Task: estimate the HSE06 result for an O-vacancy defect near the SiO2–4H-SiC(11-20) interface (3.0 Å into the amorphous SiO2 from interface 2, at a site bonded to 2 Si) (remark: one site in one model; one charge is only metastable; this method missed its lab check).
Answer: position of the +1/0 charge transition level relative to the valence-band maximum of 4H-SiC -0.47 eV, +1/0 transition level below the CBM of 4H-SiC 3.60 eV, (+1/0) charge transition level above the VBM of amorphous SiO2 1.71 eV and (+1/0) charge transition level below the CBM of amorphous SiO2 5.77 eV